First-principles data

[r2SCAN meta-GGA] Sr3Fe8Ge2As6 (space group No. 35): energy of formation = -0.40 eV per atom
[HSE06+D3] BiGaTe2Se (space group No. 156): energy of formation = -0.30 eV per atom